DFT results

SrCdCu$_{2}$As$_{2}$ (strontium cadmium copper arsenide) (space group P$\bar{3}$m1, #164) / PET-MAD-S 1.6 (machine-learned potential) / frequency of the lowest Γ-point optical mode (negative values denote imaginary frequencies) 60.28 1/cm
Zn$_{3}$InAlS$_{6}$ (zinc indium aluminum sulfide) (space group R3, #146) / PET-OMat-S (machine-learned potential) / frequency of the lowest Γ-point optical mode (negative values denote imaginary frequencies) 65.40 1/cm
Pb3Hg2S5 (space group C2/m) / SevenNet-l3i5 (machine-learned potential) / frequency of the lowest Γ-point optical mode (negative values denote imaginary frequencies) -32.22 1/cm
Pb2H3I (space group P-3m1) / PET-OMat-S (machine-learned potential) / frequency of the lowest Γ-point optical mode (negative values denote imaginary frequencies) -519.4 1/cm
ZrNbSi$_{2}$Bi$_{2}$ (space group P4mm, #99) / PET-OMAD-S (machine-learned potential) / frequency of the lowest Γ-point optical mode (negative values denote imaginary frequencies) 82.71 1/cm
C$_{6}$H$_{22}$Br$_{4}$N$_{2}$Sn (space group P$\bar{1}$, #2), at 1 gigapascals / PET-MAD-S 1.6+D3(BJ) (machine-learned potential) / frequency of the lowest Γ-point optical mode (negative values denote imaginary frequencies) 42.93 1/cm
Ga5In2P4Sb3 (space group R3m) / MACE-MPA-0 (machine-learned potential) / frequency of the lowest Γ-point optical mode (negative values denote imaginary frequencies) 22.26 1/cm
Er$_{2}$NO (space group R$\bar{3}$m, #166) / SevenNet-l3i5 (machine-learned potential) (remark: not the ground state) / frequency of the lowest Γ-point optical mode (negative values denote imaginary frequencies) 97.38 1/cm